Simulation summary

chalcopyrite AgGaS2 (I-42d), (110) surface, 6.1 Å film by PW91 → EA 4.13 eV
cubic Ag2O (111) surface (Pn-3m, #224), t_film = 8.1 Å by HSE → EA 4.15 eV
Li2ClF (P4/mmm), (110) surface, 4.8 Å film by r²SCAN+D3(BJ) (remark: doubtful: the cells may differ in a second way, such as a distortion that only some of them made, so their differences needn't come from the stated change) → EA 0.86 eV
In2AlSb2As (11-20) surface (P3m1, #156), t_film = 8.9 Å by GGA-PBE → EA 3.82 eV
CdZnSe2 (010) surface (Cm, #8), t_film = 4.1 Å by HSE → EA 3.17 eV
SnS2, sheet by r²SCAN → EA 5.24 eV
wurtzite BP (P63mc), (10-10) surface, 13.9 Å film by RPBE → EA 4.30 eV
Sb2Se3, sheet by PBEsol+D3(BJ) → EA 4.64 eV
Al2NP (11-20) surface (P3m1, #156), t_film = 6.9 Å by LAK → EA 3.41 eV
CdZnTe2 (11-20) surface (R3m, #160), t_film = 9.0 Å by PBE0@PBE → EA 3.24 eV
Zr2SnPtS8 (C2/m, #12), sheet, 2 layers thick by PBE+D3(BJ) → EA 5.24 eV
Al2SeS (Pmn21), (100) surface, 3.7 Å film by r²SCAN → EA 3.29 eV
Al3P2As (100) surface (Imm2, #44), t_film = 11.8 Å by WC → EA 4.48 eV
TiAsI (P3m1), sheet, 2 layers by LDA (remark: doubtful) → EA 5.40 eV
Bi3SbTe6 (Cm, #8), sheet, 1 layer thick by rVV10 → EA 4.64 eV
Al2PAs (11-20) surface (R3m, #160), t_film = 7.9 Å by LDA → EA 4.57 eV
beta-SiC (110) surface, 6.2 Å layer with hydrogen surface passivation by AM05 → EA 2.67 eV
Cd2SeS (100) surface (Pmn2_1, #31), t_film = 8.6 Å by revTPSS → EA 4.19 eV
ScZnAlO4 (R3m), (11-20) surface, 4.8 Å film by r²SCAN → EA 2.50 eV
rock-salt LiCl (110) surface (Fm-3m, #225), t_film = 16.1 Å by HSE06@PBE → EA 1.27 eV
AgP2BiSe6 (R-3), sheet, 3 layers by r²SCAN+rVV10 (remark: doubtful) → EA 4.10 eV
InGaO3 (0001) surface (R-3, #148), t_film = 19.1 Å by HSE06@PBE → EA 4.39 eV
LiZnSb (11-20) surface (P6_3mc, #186), t_film = 6.5 Å by GGA-PBEsol → EA 4.17 eV
MgZnO2 (010) surface (Pmc2_1, #26), t_film = 11.2 Å by r²SCAN → EA 2.97 eV
B2PN, sheet by GGA-PBEsol → EA 3.24 eV
Pb2SSe (110) surface (P4mm, #99), t_film = 18.4 Å by r²SCAN → EA 3.29 eV
diamond (C), (110) surface, 3.8 Å layer with hydrogen surface passivation by GGA-PBE → EA 1.10 eV
CsBiF6, (11-20) film, thickness ≈ 8 Å, Cl substituted for the outermost F by WC → EA 6.35 eV
ZrSe3, sheet by WC → EA 5.04 eV
SiC2 (11-20) surface (P-3m1, #164), t_film = 4.4 Å by GGA-PBEsol → EA 4.63 eV
wurtzite CdSe (P63mc), (11-20) surface, 6.4 Å film by GGA-PBE → EA 4.02 eV [measured: CdSe (P63mc): electron affinity = 4.95 eV (approximate value)]
Ge2PBr, sheet by r²SCAN → EA 4.32 eV